DFT results

When intermetallic Sc$_2$GaAl$_3$ [Pmm2] is calculated with r2SCAN, the average interband ε₂ between 800 and 2500 nm is 27.

We ran r2SCAN on La3Al4 [Immm] and found that its average interband ε₂ between 800 and 2500 nm is 31.

We ran r2SCAN on UIr2Si2 [I4/mmm] and found that its average interband ε₂ between 800 and 2500 nm is 27.

When intermetallic Pd$_4$Zn [Fdd2] is calculated with r2SCAN, the average interband ε₂ between 800 and 2500 nm is 50.

When Ti$_2$MoGe (titanium molybdenum germanide) [P4/mmm] is calculated with r2SCAN, the average interband ε₂ between 800 and 2500 nm is 31.

We ran r2SCAN on intermetallic NbPdPt$_6$ [Fmmm] and found that its average interband ε₂ between 800 and 2500 nm is 79.

When La$_2$ScRh$_3$Sb$_4$ (lanthanum scandium rhodium antimonide) [P$\bar{4}$m2] is calculated with r2SCAN, the average interband ε₂ between 800 and 2500 nm is 19.

When intermetallic ZrAgAl$_2$ [P4/mmm] is calculated with r2SCAN, the average interband ε₂ between 800 and 2500 nm is 21.

When La$_2$PtZn$_4$Ge$_3$ (lanthanum platinum zinc germanide) [P$\bar{4}$m2] is calculated with r2SCAN, the average interband ε₂ between 800 and 2500 nm is 26.

When intermetallic Ru$_3$Ir$_7$ [C2/m] is calculated with r2SCAN, the average interband ε₂ between 800 and 2500 nm is 51.

When LaV2Ir2 [I4/mmm] is calculated with r2SCAN, the average interband ε₂ between 800 and 2500 nm is 35.

When La$_2$Pd$_3$InGe$_4$ (lanthanum palladium indium germanide) [P$\bar{4}$m2] is calculated with r2SCAN, the average interband ε₂ between 800 and 2500 nm is 25.

We ran r²SCAN+rVV10 on Sn$_6$As$_2$Se$_3$S [C2/m] and found that its average interband ε₂ between 800 and 2500 nm is 15.

When SrAg$_2$GaGe (strontium silver gallium germanide) [Imm2] is calculated with r2SCAN, the average interband ε₂ between 800 and 2500 nm is 16.

We ran r2SCAN on Zr$_4$CO [P2/m] and found that its average interband ε₂ between 800 and 2500 nm is 26.

When intermetallic Ni$_3$Rh$_2$ [I4/mmm] is calculated with r2SCAN, the average interband ε₂ between 800 and 2500 nm is 53.

We ran r2SCAN on Y2Ru2Si2B [C2/m] and found that its average interband ε₂ between 800 and 2500 nm is 21.

When intermetallic Cu$_4$Au$_2$Al [I4/mmm] is calculated with r2SCAN, the average interband ε₂ between 800 and 2500 nm is 42.

We ran r2SCAN on LaInGa [P3m1] and found that its average interband ε₂ between 800 and 2500 nm is 22.

When FeAl$_3$Si$_2$ (iron aluminum silicide) [I4cm] is calculated with r2SCAN, the average interband ε₂ between 800 and 2500 nm is 19.

When intermetallic EuCuGa$_3$ [I4mm] is calculated with r2SCAN, the average interband ε₂ between 800 and 2500 nm is 44.

We ran r2SCAN on PrPdP (praseodymium palladium phosphide) [P6$_3$/mmc] and found that its average interband ε₂ between 800 and 2500 nm is 8.4.

We ran r2SCAN on intermetallic NaGa$_4$ [I4/mmm] and found that its average interband ε₂ between 800 and 2500 nm is 18.

When La$_2$Ni$_4$AgSb$_3$ (lanthanum nickel silver antimonide) [P$\bar{4}$m2] is calculated with r2SCAN, the average interband ε₂ between 800 and 2500 nm is 28.